Calculated properties

Task: estimate the r²SCAN result for dilute nitrogen on the selenium site (N_{Se}) in ZrSiSe (P4/nmm) (remark: with a chemical potential of -1.65 eV for the replaced atom).
Answer: solution energy E_sol (elemental solute reference) 0.21 eV

Q: What does r²SCAN give for a dilute Au solute in L10 NiPt (P4/mmm) (remark: it replaces Pt; with a chemical potential of -0.22 eV for the replaced atom)?
A: The solution energy E_sol (elemental solute reference) is 0.36 eV.

Q: What does r²SCAN give for a dilute Al dopant in L1₂-ordered Pt3Ag (remark: it replaces Ag; with a chemical potential of -0.16 eV for the replaced atom)?
A: The solution energy E_sol (elemental solute reference) is -2.95 eV.

Task: estimate the r²SCAN result for a dilute Al dopant in inverse perovskite Ti3InN (remark: it replaces In; with a chemical potential of -0.47 eV for the replaced atom).
Answer: solution energy E_sol (elemental solute reference) -0.72 eV

Q: What does r²SCAN give for a dilute Cu dopant in ε-AuSn2 (remark: it replaces Au; with a chemical potential of -0.29 eV for the replaced atom)?
A: The solution energy E_sol (elemental solute reference) is 0.41 eV.

Task: estimate the r²SCAN result for a dilute Ru dopant in Ir (remark: it replaces Ir).
Answer: solution energy E_sol (elemental solute reference) -0.19 eV, E_sol at the solubility limit 0.09 eV, solute misfit volume -0.7 Å³ per solute atom and binding energy Eb of the most strongly bound adjacent solute–vacancy pair -0.14 eV

Q: What does r²SCAN give for a dilute Co dopant in epsilon-TaN (P-62m) (remark: it replaces Ta; with a chemical potential of -1.69 eV for the replaced atom)?
A: The solution energy E_sol (elemental solute reference) is 1.63 eV.

Q: What does r²SCAN give for a dilute Si solute in RuIr3O8 (Immm) (remark: it replaces Ru; with a chemical potential of -1.47 eV for the replaced atom)?
A: The solution energy E_sol (elemental solute reference) is -5.41 eV.

Q: What does r²SCAN give for a dilute Sn dopant in rocksalt NbC (Fm-3m) (remark: it replaces Nb; with a chemical potential of -1.29 eV for the replaced atom)?
A: The solution energy E_sol (elemental solute reference) is 3.97 eV.

Task: estimate the r²SCAN result for a dilute Cr solute in alpha-Ta2C (P-3m1) (remark: it replaces Ta; with a chemical potential of -0.64 eV for the replaced atom).
Answer: solution energy E_sol (elemental solute reference) 1.00 eV

Q: What does r²SCAN give for a dilute P dopant in Y3Ge4 (Cmcm) (remark: it replaces Ge; with a chemical potential of -0.22 eV for the replaced atom)?
A: The solution energy E_sol (elemental solute reference) is -1.28 eV.

Q: What does r²SCAN give for a dilute Cu dopant in anti-CdI2-type Ti2O (P-3m1) (remark: it replaces Ti; with a chemical potential of -0.33 eV for the replaced atom)?
A: The solution energy E_sol (elemental solute reference) is 1.60 eV.

Q: What does r²SCAN give for a dilute Sn dopant in type-I clathrate Ba4Si23 (remark: it replaces Ba; with a chemical potential of -1.37 eV for the replaced atom)?
A: The solution energy E_sol (elemental solute reference) is -0.78 eV.

Q: What does r²SCAN give for a dilute V dopant in ordered NiGe0.75Si0.25 (P2_1/m) (remark: it replaces Ni; with a chemical potential of -0.53 eV for the replaced atom)?
A: The solution energy E_sol (elemental solute reference) is 0.37 eV.

Q: What does r²SCAN give for a dilute Ir dopant in Ni3PdSi4 (P2_1/m) (remark: it replaces Pd; with a chemical potential of -0.99 eV for the replaced atom)?
A: The solution energy E_sol (elemental solute reference) is -1.78 eV.

Q: What does r²SCAN give for a dilute Nb dopant in L10 CoPt (P4/mmm) (remark: it replaces Co; with a chemical potential of -0.1 eV for the replaced atom)?
A: The solution energy E_sol (elemental solute reference) is -1.68 eV.